Calculated properties

HSE06 hybrid DFT gives a Re atom occupying a Hg lattice site in wurtz-stannite Cu2HgSiS4 (sublattice concentration 1/4) a calculated max. energy gap near E_F of 0.758 eV, a calculated highest occupied to lowest unoccupied eigenvalue gap of 0.758 eV, a total magnetic moment per cell of 1 μB and a maximum site-projected spin moment of 0.446 μB.
r2SCAN+D3(BJ) predicts that monoclinic AlB3N2P2 [Cm] has a CBM effective mass of 0.77 m0.
r2SCAN meta-GGA gives the tetragonal Fe4CoPdNi2(100) surface [I4mm] (film 7.2 angstroms in thickness) a workfunction of 4.58 eV.
r2SCAN meta-GGA gives the tetragonal HfZr4Zn(110) surface [P4/mmm] (film 8.9 angstroms in thickness) a mean nearest-neighbour distance of 2.942 Å, a height difference between the highest and lowest nuclei in the film of 7.034 Å and a separation of the closest pair of atoms of 2.846 Å.
HSE06 hybrid DFT predicts that a neutral Ta-on-W antisite (site 1 of 3) in monoclinic TaW5 [C2/m] (36-atom host supercell, Ta-rich regime) (remark: doubtful: it includes the strain energy of another functional's geometry) has an E_form of -0.46 eV.
HSE06 hybrid DFT predicts that monoclinic Co3Ga2SnGe [C2/c] (remark: doubtful: it includes the strain energy of another functional's geometry) has a formation enthalpy of -0.03 eV atom⁻¹.
rev-vdW-DF2 gives a slab model of the (001) surface of Co3PtNi2 (thickness: approx. 10 Å) (remark: doubtful) an electron spin polarization in an energy window around E_F of -76.46 %.
r2SCAN meta-GGA gives orthorhombic Mn3FePdNi5 [Pmm2] (remark: doubtful: it relaxed to a cell whose proportions differ from the given one's by over 8%) a bulk modulus B of 166 GPa.
DFT-LDA predicts that orthorhombic BaNb2O6 [Pbam] (remark: doubtful: it includes the strain energy of another functional's geometry) has a formation enthalpy of -3.13 eV atom⁻¹.
DFT (PBEsol) predicts that Ti substituting for Nb in Nb2Mo2C3 [C2/m] (1 in 8) has a substitutional energy of -0.84 eV.
r2SCAN meta-GGA predicts that neutral interstitial N in trigonal Ag3In4Sn [P3m1] (32 atoms/cell) has a maximum displacement of a host atom from its unrelaxed position of 0.330 Å.
DFT (PBEsol) predicts that the (10-10) surface of NiIn6Bi2 [P-62m] (6.9 Å film) has a workfunction of 4.19 eV.
r2SCAN meta-GGA predicts that a Ni atom occupying a Co lattice site in monoclinic RuCo2PtAl4 [C2/m] (sublattice concentration 1/8) has a lattice parameter a of 5.788 Å, a b lattice parameter of 11.50 Å, a unit-cell edge length c of 3.015 Å, an average bond length at the dopant site (8 nearest neighbors) of 2.506 Å and a relative change in volume per atom of 0.272 %.
DFT-LDA predicts that Ag5Cu4 [P-3m1] has an electronic DOS in a window of about ±0.4 eV centered on the Fermi energy of 0.287 states/eV per atom.
r2SCAN+rVV10 gives a sheet of CoO8Cl2 [R-3] (2 layers) an ionization potential of 7.67 eV.
DFT-LDA predicts that a neutral Cu interstitial in Ca2CuN2 [I4/mmm] (25-atom cell) has an electronic DOS in a window of about ±0.4 eV centered on the Fermi energy of 0.551 states/eV per atom.
DFT-LDA gives a 2D sheet of monoclinic Mo2S2SeTe [C2/m] (number of layers: 3) (remark: doubtful) an EA of 3.97 eV.
HSE06 hybrid DFT predicts that rhombohedral NaAcTe2 [R-3m] has a lattice parameter a of 4.762 Å, a unit-cell edge length c of 22.60 Å, a theoretical density of 5.671 g/cm³, a mean nearest-neighbour distance of 3.329 Å and a separation of the closest pair of atoms of 3.327 Å.
DFT (PBEsol) gives a (100) slab of stishovite (SiO2) [P42/mnm] (film 8.4 angstroms in thickness) a surface energy of 1.29 J m⁻². As measured, SiO2 (amorphous) has a mean surface energy of 0.26 J/m² (siloxane (Si-O-Si) surface).
PET-OMat-S (machine-learned potential) predicts that rhombohedral La4Te3S [R-3m] has a lowest q = 0 optical phonon frequency ν_opt (minus sign if imaginary) of 56.25 cm^-1.
DFT (PBEsol) gives a Ca atom occupying a Sr lattice site (site 2 of 2) in trigonal Sr3TaAl2O9 [P-3m1] (sublattice concentration 1/9) an electronic DOS in a window of about ±0.4 eV centered on the Fermi energy of 0.347 states/eV per atom.
PET-MAD-S 1.6 (machine-learned potential) predicts that orthorhombic HfNbPt14 [Cmmm] has a VRH shear modulus G of 82.49 GPa, a polycrystalline Young's modulus (Hill) of 219.9 GPa, a highest phonon frequency at q = 0 for the cell used in the calculation of 192.4 cm^-1, a mixing energy relative to HfPt7 and NbPt7 in the I4/mmm structure of -2.789 meV/atom, a ν (Hill average) of 0.333 and a polycrystalline longitudinal elastic wave velocity v_l of 4.059 km/s.
r2SCAN meta-GGA gives orthorhombic CaMg2MnSe4 [Fmmm] a lattice parameter a of 7.961 Å, a b lattice parameter of 7.962 Å and a unit-cell edge length c of 11.05 Å.
rev-vdW-DF2 gives a neutral Se-on-S antisite in Mo2SSe3 [P3m1] (24-atom cell, from the pure elements) an E_form of 0.48 eV.